Computed values

BaSrTi2O6 in R3m, #160
functional: r2SCAN
shear modulus: 62 GPa
Young's modulus E: 161 GPa

Cs3KBeSe3 in P31c, #159
functional: r2SCAN+rVV10
cell volume per atom: 36 Å^3/atom

Cs2CuPaSe4 in Fddd
functional: r2SCAN+rVV10
cell volume per atom: 37 Å^3/atom

CsMnBrCl3 in R3, #146
functional: r2SCAN+U+rVV10
shear modulus: 11 GPa
Young's modulus E: 26 GPa

MoSi2P4 in P6_3/mmc, #194, gap: G0W0, wavelength: 808, thickness: 500
functional: r2SCAN with independent particles and G0W0's gap, where absorption reaches 1 per μm
threshold energy hν for an absorption coefficient of 1 per micron: 1.22 eV

BaAuIn in Pnma, #62
functional: PBE
theoretical energy gap: 0.0 eV

BaGa2GeTe6 in P1
functional: r2SCAN+rVV10
cell volume per atom: 34 Å^3/atom

Mg2Ir2Ge in C2/c, #15
functional: r2SCAN
shear modulus: 44 GPa
Young's modulus E: 118 GPa